Computed values

LDA predicts that the (10-10) surface of CoAgSb2 [P-3m1] (13.9 Å film) has a surface energy of 0.9 J/m².
PBEsol gives a (010) slab of orthorhombic FeCo [Cmmm, No. 65] (4.0 Å slab) a surface energy of 2.6 J/m².
LDA gives a (0001) slab of D019 SnNi₃ (6.3 Å slab) (remark: doubtful: it includes the strain energy of another functional's geometry) a surface energy of 2.1 J/m².
MS2 gives a (111) slab of α-Li₂O (5.3 Å slab) (remark: doubtful: it includes the strain energy of another functional's geometry) a surface energy of 0.6 J/m².